DFT results

## AgLiTe [F-43m], (110) slab, 4.6 Å film
PBEsol results
⟨dNN⟩: 2.725 Å
z_max − z_min of the slab's atomic positions: 2.711 Å
separation of the closest pair of atoms: 2.723 Å

## Ru2CeSi2 [I4/mmm], (100) slab, 8.3 Å film
PBEsol results
⟨dNN⟩: 2.499 Å
z_max − z_min of the slab's atomic positions: 6.300 Å
separation of the closest pair of atoms: 2.336 Å

## romarchite (SnO), two-dimensional (2D) nanosheet, 2 layers
rev-vdW-DF2 results
⟨dNN⟩: 2.244 Å
separation of the outermost nuclei along the surface normal: 7.259 Å
average layer-to-layer distance: 4.906 Å

## MgO [Fm-3m], (001) surface, 4.2 Å film
LDA results
⟨dNN⟩: 2.082 Å
z_max − z_min of the slab's atomic positions: 2.136 Å
separation of the closest pair of atoms: 2.082 Å

## face-centered cubic Sn, (111) slab, 11.2 Å film
PBE results
⟨dNN⟩: 3.332 Å
z_max − z_min of the slab's atomic positions: 8.288 Å
separation of the closest pair of atoms: 3.332 Å

## Cu3Ni2 [C2/m], (100) slab, 7.2 Å film
PBEsol results
⟨dNN⟩: 2.416 Å
z_max − z_min of the slab's atomic positions: 6.249 Å
separation of the closest pair of atoms: 2.407 Å

## corundum-type In2O3 [R-3c], (10-11) surface, 6.9 Å film
PBE results
⟨dNN⟩: 2.127 Å
z_max − z_min of the slab's atomic positions: 4.757 Å
separation of the closest pair of atoms: 2.079 Å

## Ga2Al2As3Sb [R3m], (11-20) surface, 8.2 Å film
PBEsol results
⟨dNN⟩: 2.465 Å
z_max − z_min of the slab's atomic positions: 7.257 Å
separation of the closest pair of atoms: 2.428 Å

## ZnWO4 [P2/c], (010) surface, 11.4 Å film
r2SCAN results
⟨dNN⟩: 1.865 Å
z_max − z_min of the slab's atomic positions: 10.07 Å
separation of the closest pair of atoms: 1.791 Å

## ordered GaSe0.5S0.5 [P63mc], two-dimensional (2D) nanosheet, 4 layers
PBE+D3(BJ) results
⟨dNN⟩: 2.418 Å
separation of the outermost nuclei along the surface normal: 28.33 Å
average layer-to-layer distance: 7.860 Å

## SnMgAs2 [R3m], (11-20) slab, 4.3 Å film
PBEsol results
⟨dNN⟩: 2.532 Å
z_max − z_min of the slab's atomic positions: 3.009 Å
separation of the closest pair of atoms: 2.506 Å

## InCu2La, (110)-oriented film, about 7 Å thick, with Pd for the outermost In
PBEsol results
⟨dNN⟩: 2.718 Å
separation of the outermost nuclei along the surface normal: 4.958 Å
distance from a substituted site to the nearest host atom in the film: 2.753 Å

## ordered RuGe0.5Si0.5 [P21], (100) slab, 9.5 Å film
PBEsol results
⟨dNN⟩: 2.432 Å
z_max − z_min of the slab's atomic positions: 8.049 Å
separation of the closest pair of atoms: 2.375 Å

## BeZnS2 [R3m], (11-20) surface, 9.0 Å film
PBEsol results
⟨dNN⟩: 2.115 Å
z_max − z_min of the slab's atomic positions: 7.759 Å
separation of the closest pair of atoms: 2.024 Å

## WVSi4 [Cmmm], (100) slab, 11.2 Å film
r2SCAN results
⟨dNN⟩: 2.524 Å
z_max − z_min of the slab's atomic positions: 9.097 Å
separation of the closest pair of atoms: 2.455 Å

## ZnPdTi2 [P4/mmm], (110) slab, 4.5 Å film
PBEsol results
⟨dNN⟩: 2.643 Å
z_max − z_min of the slab's atomic positions: 3.013 Å
separation of the closest pair of atoms: 2.609 Å

## Bi2O2Te [I4/mmm], (101) slab, 11.4 Å film
r2SCAN results
⟨dNN⟩: 2.395 Å
z_max − z_min of the slab's atomic positions: 9.772 Å
separation of the closest pair of atoms: 2.154 Å

## fcc Au, (111) slab, 9.3 Å film
LDA results
⟨dNN⟩: 2.860 Å
z_max − z_min of the slab's atomic positions: 7.041 Å
separation of the closest pair of atoms: 2.854 Å

## rutile GeO2 [P42/mnm], (101) slab, 4.8 Å film
PBEsol results
⟨dNN⟩: 1.790 Å
z_max − z_min of the slab's atomic positions: 4.229 Å
separation of the closest pair of atoms: 1.765 Å

## cubic PtBaAs, (001) slab, 13.4 Å film
PBEsol results
⟨dNN⟩: 2.690 Å
z_max − z_min of the slab's atomic positions: 12.60 Å
separation of the closest pair of atoms: 2.385 Å

## zinc blende ZnS, (110) slab, 9.5 Å film
PBEsol results
⟨dNN⟩: 2.278 Å
z_max − z_min of the slab's atomic positions: 7.855 Å
separation of the closest pair of atoms: 2.244 Å

## InSc2YN4 [I4/mmm], (100) slab, 4.6 Å film
r2SCAN results
⟨dNN⟩: 2.193 Å
z_max − z_min of the slab's atomic positions: 2.763 Å
separation of the closest pair of atoms: 2.094 Å

## AlGaInN3 [P21], (001) slab, 9.8 Å film
PBEsol results
⟨dNN⟩: 1.902 Å
z_max − z_min of the slab's atomic positions: 8.468 Å
separation of the closest pair of atoms: 1.792 Å

## Fe2Co [Fmmm], (100) surface, 4.3 Å film
PBE results
⟨dNN⟩: 2.397 Å
z_max − z_min of the slab's atomic positions: 2.757 Å
separation of the closest pair of atoms: 2.389 Å

## ZnMn [Pm-3m], (110) slab, 6.2 Å film
PBEsol results
⟨dNN⟩: 2.544 Å
z_max − z_min of the slab's atomic positions: 4.341 Å
separation of the closest pair of atoms: 2.543 Å

## PdTiSi2 [P21/m], (010) slab, 5.3 Å film
PBEsol results
⟨dNN⟩: 2.431 Å
z_max − z_min of the slab's atomic positions: 4.101 Å
separation of the closest pair of atoms: 2.331 Å

## SnPbO3 [Cmcm], (110) slab, 6.2 Å film
r2SCAN results
⟨dNN⟩: 2.073 Å
z_max − z_min of the slab's atomic positions: 4.787 Å
separation of the closest pair of atoms: 1.955 Å

## ordered W0.5Mo0.5O2 [Cm], two-dimensional (2D) nanosheet, 3 layers
PBE+D3(BJ) results
⟨dNN⟩: 2.030 Å
separation of the outermost nuclei along the surface normal: 12.49 Å
average layer-to-layer distance: 5.012 Å

## PtIrSi2 [Pmn21], (100) slab, 3.5 Å film
r2SCAN results
⟨dNN⟩: 2.368 Å
z_max − z_min of the slab's atomic positions: 2.417 Å
separation of the closest pair of atoms: 2.368 Å

## MnP-type CoP, (100) slab, 10.0 Å film
PBEsol results
⟨dNN⟩: 2.173 Å
z_max − z_min of the slab's atomic positions: 9.257 Å
separation of the closest pair of atoms: 2.135 Å

## Zr2HfN3 [I4/mmm], (001) slab, 6.8 Å film
PBEsol results
⟨dNN⟩: 2.207 Å
z_max − z_min of the slab's atomic positions: 4.657 Å
separation of the closest pair of atoms: 2.141 Å

## TlCu2Te2 [I4/mmm], (100) slab, 3.9 Å film
PBEsol results
⟨dNN⟩: 2.591 Å
z_max − z_min of the slab's atomic positions: 2.025 Å
separation of the closest pair of atoms: 2.321 Å